Simulation summary

Within ωB97M-V//PBE0-D3(BJ), the gas-phase reaction Zn(NHMe)2 → ZnH(NHMe) + HN=CH2 (remark: not checked against measurements) is found to have a reaction enthalpy at 298 K of 105.4 kJ/mol, a Gibbs energy of reaction at 298 K and 1 bar of 60 kJ/mol, a Gibbs energy of reaction at 500 K and 1 bar of 27 kJ/mol and a Gibbs energy of reaction at 700 K and 1 bar of -5 kJ/mol.
The etch step (*N)3Si(NH2) + HF(g) → (*N)2SiF(NH2) + *NH (HF breaking the Si-N back bond) on amorphous Si3N4 surface terminated with 4.3 NH2 and 4.3 NH per nm² (initial coordination shell of the reacting Si: 4 N at 1.72, 1.75, 1.77 and 1.77 Å, scissile bond 1.77 Å, supercell area 1.16 nm²) was studied in r²SCAN+rVV10 (remark: one patch of a glass that a learned potential made; one site of one small amorphous model; the saddle covers only a later part of the step; the surface is metastable, as it has a lower form; so low a frequency is only rough), where its lower bound on the transition state's imaginary frequency equals 158 cm-1.
The reaction [C2H3O2]* + Ru(EtCp)(dmpd) → dmpd* + [C2H3O2]Ru(EtCp)* (Ru(EtCp)(dmpd) = (2,4-dimethylpentadienyl)(ethylcyclopentadienyl)ruthenium) at a full inhibitor layer of acetic acid (bound by AcOH → C2H3O2* + ½ H2; 7.6 per nm²) on bare (0001) face of ruthenium (A = 1.57 nm², P = 10 Pa) was studied in transition-state theory on rev-vdW-DF2//r²SCAN+rVV10 (remark: not checked against measurements; a surface atom is drawn up, over an unknown barrier; from a constrained structure, not a true saddle; its electronic state is in doubt; with estimated vibrations), where its log10 of the rate constant of the reaction from the adsorbed state in s⁻¹ (250 °C) equals -66.6.
Within scalar-relativistic r²SCAN, an isolated neutral Mg–Kr atom pair (lowest-lying state found, rV(r)/(Z_1Z_2) in atomic units) (remark: not checked against measurements) is found to have a screening function (0.2 Å apart) of 0.266, a screening function (0.25 Å apart) of 0.208, a screening function (0.3 Å apart) of 0.163, a screening function (0.35 Å apart) of 0.130, a screening function (0.4 Å apart) of 0.105 and a screening function (0.45 Å apart) of 0.0868.
Within DFT-r2SCAN, polar orthorhombic (Pca21) Hf0.5Zr0.5O2 with Sn on 6.25% of the cation sites and uncompensated vacancies on 3.12% of the O sites (stress-free, one quasi-random Hf15Zr15Sn2O62 cell, uniform polarization reversal with oxygen crossing the cation planes, through Pbcm) (remark: not checked against measurements) is found to have a switching barrier of 142.3 meV per formula unit, an energy of the reversed state relative to the start, with the dopants left in place of 2.2 meV per formula unit and a spontaneous polarization (half the charge switched along c) of 67.8 μC/cm².
Within DFT-r2SCAN, the Al_{i} defect in zinc-blende gallium(III) phosphide (ground-state configuration along the migration path) (remark: not checked against measurements) is found to have a relaxation volume (charge +3, Fermi level at the valence band top) of 22.9 Å³ and a relaxation volume (charge +3, Fermi level at the conduction band bottom) of 13.7 Å³.
the gas-phase reaction BH2(NHMe) → BH3 + HN=CH2 was studied in PBE0-D3(BJ) (remark: not checked against measurements; the saddle lies below the separated products), where its activation enthalpy at 298 K (one step) equals 234.5 kJ/mol and its activation entropy at 298 K and 1 bar (one step) equals 1 J/(mol K).
A surface O atom (bonded to 2 Al, and to B of the adsorbate; 0.1 Å above the adsorbate-free surface's top heavy atom; one of 2 alike) beside the adsorbed product of the step O-H* + O-BCl2* → (O)2BCl* + HCl (earlier: BCl3 binds at O-H and loses Cl as HCl) on hydroxylated α-Al2O3(0001), with 15.3 bridging OH per nm² (coverage 0.73 per nm²) was studied in r²SCAN+rVV10 (remark: the product may have lower forms), where its shortest bond length O-Al equals 1.86 Å, its longest bond length O-Al equals 1.99 Å and its bond length O-B (to the adsorbate) equals 1.37 Å.
H_{i}–H_{i} in rock-salt magnesia (charge 0, C3v symmetry, local vibrational mode: the 3rd highest of 4, mainly a rattling of the whole H2 molecule, 2-fold degenerate) was studied in PBEsol at r²SCAN's lattice (remark: the structure may be metastable in r2SCAN; the structure changed as it relaxed), where its harmonic wavenumber (78-site cell, one k-point) equals 1174 cm-1.
Within RPBE + transition-state theory with r²SCAN vibrations, the Al adatom on Al/Zr-terminated L12 Al3Zr(111) (ideal cut) (remark: the same calculation in r2SCAN missed its lab check on pure metals' adatoms) is found to have a log10 of the defect's own diffusion coefficient in cm²/s at 300 °C of -4.9, a log10 of the surface mass-transport diffusivity δD in cm³/s at 100 °C (stoichiometric crystal) of -26.2, a log10 of the surface mass-transport diffusivity δD in cm³/s at 300 °C (stoichiometric crystal) of -20.4 and a log10 of the surface mass-transport diffusivity δD in cm³/s at 400 °C (stoichiometric crystal) of -18.8.
Within DFT-r2SCAN, the v_{Hf} defect in hafnium orthosilicate (HfSiO4) (I41/amd, tetragonal) (ground-state structure at each charge state q) (remark: not checked against measurements) is found to have a transition level above valence band (0/-2) of 0.84 eV, a pressure coefficient of the transition level's height above the valence band (0/-2) of 14 meV/GPa and a pressure coefficient of the transition level's depth below the conduction band (0/-2) of 11 meV/GPa.
Within HSE06 on r²SCAN geometries, O interstitial at the perfect screw (0°) dislocation in silicon (Si) (Fd-3m, cubic) (Burgers vector 1/2⟨110⟩, line along ⟨110⟩, core structure: glide set, reconstructed with a double period, one defect per 15.4 Å of line) (remark: the same calculation in r2SCAN missed its lab check; the clean core has a lower form, which was corrected for) is found to have a binding energy to the dislocation (positive if they attract, charge 0) of 1.35 eV.